Computed values

At the HSE06 ΔSCF on r2SCAN geometries level, a Zn atom (neighbours O at 1.93, 1.98, 2.17 and 2.37 Å; H at 1.70 Å; nearest metal Zn at 2.61 Å; 1.7 Å from the defect) at an O vacancy holding one H (charge +1; as H on metal; the missing O was bonded to 1 In, 1 Ga and 2 Zn; nearest metals Zn at 1.9 Å, Zn at 2.0 Å, Ga at 2.9 Å, Ga at 3.0 Å and In at 3.7 Å) in amorphous In-Ga-Zn oxide (In:Ga:Zn = 4:2:3) (remark: not checked against measurements; a learned potential made the glass; includes a lasting rearrangement of the glass; without the cell's charged background, about 0.2 eV higher per unit of positive charge) shows a Zn 2p core-level binding energy shift relative to the Zn average in the defect-free film of 0.45 eV.

According to DFT-LDA, polar orthorhombic (Pca21) ZrO2 with Si on 6.25% of the cation sites ((001) film at -3% biaxial strain, one quasi-random Zr30Si2O64 cell, uniform polarization reversal with the polar and spacer layers swapping roles) (remark: not checked against measurements) has a ΔEsw (switching barrier) of 34.1 meV per formula unit, an energy of the polarization-reversed state with respect to the starting state, for a fixed dopant arrangement of 0.0 meV per formula unit and a Ps along c (ΔP/2) of 57.5 μC/cm².

At the LAK on r2SCAN geometries level, InAs:Al (F-43m, [Al] = 1.1×10²¹ cm⁻³, 6.25% of the In sublattice) (periodic array of neutral dopants, at the undoped r2SCAN+rVV10 lattice, no spin-orbit coupling) (remark: the same calculation in HSE06 missed its lab check) shows a calculated doping-induced band gap change between the host-like band edges of 0.049 eV.

According to ωB97M-V//ωB97X-D3(BJ), the gas-phase dissociation BMe3(PH3)⁺ → BMe3 + PH3⁺ (remark: not checked against measurements) has a D(0 K) of 1.11 eV.